[PBEsol molecular dynamics] fluorinated monoclinic HfO2(-111), with 18.3 F per nm², one impact of a neutral 25 eV Ar atom, incident along the normal, aimed at a point 0.1 Å from the middle of the widest gap between the top atoms, on a line that passes 1.73 Å from F 1.0 Å above the top and 1.85 Å from F 0.3 Å above the top, slab at 0 K (remark: not checked against measurements; one trajectory, not a mean): number of the slab's bonds left broken (between the atoms that remain, after relaxing) = 1, number of new bonds in the slab (between the atoms that remain, after relaxing) = 0.00